Sr2IrCd (Cm)
functional: r²SCAN
electronic DOS in a window of about ±0.2 eV centered on the Fermi energy: 0.697 states/eV per atom
average electron speed at the Fermi level: 4.204 10⁵ m/s
modulus of rigidity (Hill average): 7.80 GPa
isotropic Young's modulus in the Voigt–Reuss–Hill (VRH) scheme: 21.12 GPa
ν$_{VRH}$: 0.355
polycrystalline longitudinal elastic wave velocity v$_{l}$: 2.495 km/s

Zr4PdHg (P4/mmm)
functional: GGA-PBEsol
electronic DOS in a window of about ±0.2 eV centered on the Fermi energy: 0.803 states/eV per atom